Simulation summary

Task: estimate the r2SCAN+rVV10 result for C14H32N6 in P-1.
Answer: shear modulus μ 8.2 GPa, tensile modulus 20.6 GPa, ν 0.26, D_calc 1.25 g/cm3, incompressibility K 13.6 GPa and universal elastic anisotropy index 1.4

Q: What does r2SCAN+rVV10 give for C16H12Ca3N2O16 in P-1?
A: The average Bader volume of Ca is 11.9 Å³, the average Bader volume of C is 7.4 Å³, the average Bader volume of O is 17.8 Å³, the average Bader volume of N is 12.5 Å³ and the average Bader volume of H is 3.3 Å³.

Task: estimate the r²SCAN result for LaCoAs2 in Cmmm.
Answer: Co–As nearest-neighbor distance 2.35 Å, d_NN(As–As) 2.60 Å and La–As nearest-neighbor distance 3.13 Å

Task: estimate the r²SCAN result for the La-Ni-Ag compound LaNi4Ag in F-43m.
Answer: volume magnetization μ_0M 0.19 T and spin polarization at E_F -60 %

Q: What does r²SCAN give for La5PtZn4 in P4/mmm?
A: The 3d orbital population per Zn atom (occupied states) is 9.9 and the occupied Zn 3d band centre relative to E_F is -7.18 eV.

Q: What does r²SCAN give for the barium strontium ruthenium germanide BaSrRu2Ge2 in P4mm?
A: The heat of formation is -0.5 eV/atom.

Q: What does r2SCAN+rVV10 shifted to the HSE06 gap give for C10H24Br6Ga2P2 in P-1?
A: The refractive index at 589 nm for light polarized at 17° to b is 1.74, the refractive index for 589 nm light polarised at an angle of 33° to the a-axis is 1.79 and the refractive index (589 nm, 23° from c) is 1.80.

Q: What does r²SCAN give for the yttrium rhenium boride Y3ReB7 in Cmcm?
A: The reflectance at 450 nm is 37 %, the reflectance at 550 nm is 41 %, the reflectance at 633 nm is 41 % and the reflectance at 650 nm is 41 %.

Task: estimate the r²SCAN result for SrZnF6 in P-1.
Answer: mean Bader charge on strontium atoms 1.77 e, mean Bader charge on zinc atoms 1.57 e and mean Bader charge on fluorine atoms -0.56 e

Task: estimate the r²SCAN result for the Ti-Nb-Ni compound Ti2NbNi in P4/mmm.
Answer: electric field gradient V_zz at Ti 2.16 ×10²¹ V/m², (V_xx − V_yy)/V_zz at the Ti site 0.00, absolute value of the nuclear quadrupole coupling constant of titanium 12.9 MHz, highest Ti NQR frequency 2.76 MHz, electric field gradient V_zz at Nb 3.82 ×10²¹ V/m² and (V_xx − V_yy)/V_zz at the Nb site 0.00

Q: What does r2SCAN+U give for the lithium nickel chloride Li5NiCl8 in Cmmm?
A: The separation of the two highest valence bands in the VBM spin channel is 0.20 eV and the energy separation between the spin-up and spin-down valence-band maxima is 0.20 eV.

Task: estimate the r2SCAN+rVV10 result for the barium scandium telluride BaScTe3 in C2/m.
Answer: average Bader volume of Ba 30.9 Å³, average Bader volume of Sc 12.3 Å³ and average Bader volume of Te 46.0 Å³

Q: What does r²SCAN give for the nickel rhodium zinc boride NiRh5Zn2B2 in P4/mbm?
A: The net spin moment is 0.1 Bohr magnetons per atom.

Q: What does r2SCAN+rVV10 give for H2O in C2221?
A: The mean Bader charge on hydrogen atoms is 0.65 e and the mean Bader charge on oxygen atoms is -1.29 e.

Task: estimate the r²SCAN result for K5AsO4F2 in Amm2.
Answer: splitting of the top two valence bands 0.00 eV

Task: estimate the r2SCAN+rVV10 result for Sr4SeS3 in Pm-3m.
Answer: hydrostatic pressure coefficient of the energy gap -40.0 meV/GPa, calculated volume deformation potential of the band gap a_V 2.09 eV, calculated V(∂E_g^dir/∂V) 2.09 eV and incompressibility K 52.2 GPa

Task: estimate the r²SCAN result for VIrGe in P-6m2.
Answer: heat of formation -0.4 eV/atom

Task: estimate the HSE06 result for CrBa3Sb2O9 in P-3m1.
Answer: largest sphere-integrated Cr moment magnitude 2.69 Bohr magnetons

Task: estimate the r²SCAN result for the Ca-Eu-Pb compound CaEuPb2 in P4/mmm.
Answer: absolute value of the nuclear quadrupole coupling constant of europium 144 MHz, highest Eu NQR frequency 43.1 MHz, electric field gradient V_zz at Pb -52.8 ×10²¹ V/m² and (V_xx − V_yy)/V_zz at the Pb site 0.17

Q: What does r2SCAN + spin-orbit coupling give for C24H36N2O4S2 in P-1?
A: The spin-orbit-induced spin splitting in the valence band is 0.00 meV, the spin-splitting parameter α of the valence band is 0.00 eV Å, the magnitude of the conduction-band spin splitting is 0.00 meV and the conduction-band spin-splitting coefficient α is 0.00 eV Å.

Task: estimate the r2SCAN+U result for the sodium manganese plutonium oxide Na3Mn2PuO6 in C2/m.
Answer: Pu–O nearest-neighbor distance 2.15 Å, Mn–O nearest-neighbor distance 2.23 Å and Na–O nearest-neighbor distance 2.40 Å

Task: estimate the r²SCAN result for the terbium osmium oxide Tb3OsO7 in Cmcm.
Answer: total mag. moment w/o 4f contribution 0.00 μB per formula unit

Task: estimate the r²SCAN result for the La-Ir-Zn compound La3Ir2Zn9 in Immm.
Answer: spectral extent of optical hyperbolicity 0.00 eV and average interband ε₂ between 800 and 2500 nm 46

Q: What does r²SCAN give for the silver copper plutonium oxide Ag3Cu2PuO6 in C2/m?
A: The separation of the two highest valence bands in the VBM spin channel is 0.14 eV.